Computed values

## KCu₄P₃ (R3̄m)
BLYP results
remark: doubtful: it includes the strain energy of another functional's geometry
E_f: -0.1 eV/atom

## Ag₂CuSiTe₄ (I4̄2m), under uniaxial strain of +3% in the [001] direction
hybrid DFT (HSE06) results
density of states within about 0.2 eV of the Fermi energy: 0.386 states/eV per atom
E_strain: 2.412 meV per atom
tension-positive uniaxial stress: 0.982 GPa

## NaLa2TaO6 (P21/c), +2.25% shear strain between [010] and [100]
DFT-PBEsol results
remark: without LO-TO splitting
top zone-centre optical mode: 726 1/cm

## CsRbCaThSe4 (P2/m)
r²SCAN+rVV10 results
E_f: -2.0 eV/atom

## TiGaSi (Cmcm), ε_biax = -2.4% in the (001) plane
SevenNet-0 (machine-learned potential) results
remark: without LO-TO splitting
top zone-centre optical mode: 304 1/cm

## CdMg₂SSe₂ (Imm2)
PET-MAD-S 1.6+D3(BJ) (machine-learned potential) results
highest Γ-point phonon frequency of the simulation cell: 352.1 1/cm

## Mg₆NiPtPd₄ (I4/mmm)
optB86b-vdW results
density of states within about 0.4 eV of the Fermi energy: 0.311 states/eV per atom
ΔE_mix vs. P4/mmm Mg₃PtPd₂ and P4/mmm Mg₃NiPd₂: -7.530 meV per atom

## RhPt₂Sn (P4/mmm)
DFT (r2SCAN) results
density of states within about 0.2 eV of the Fermi energy: 0.628 states/eV per atom
average vF: 3.055 10⁵ m/s